Boltzmann equation in r2SCAN predicts that NaCaVO4 [Cmcm] (temperature: 300) has an average lattice thermal conductivity at 300 K (r2SCAN) of 2.9 W/(m·K), a smallest principal value of the lattice thermal conductivity tensor at 300 K from the Boltzmann transport equation with r²SCAN of 2.35 W/(m·K), a κ_L anisotropy (max/min) at 300 K from the r²SCAN phonon BTE of 1.53, a r2SCAN BTE mode-averaged phonon linewidth normalized by frequency at 300 K of 5.3 % and a proportion of κ_L due to wave-like phonon tunnelling at 300 K (Boltzmann equation, r2SCAN) of 20 %.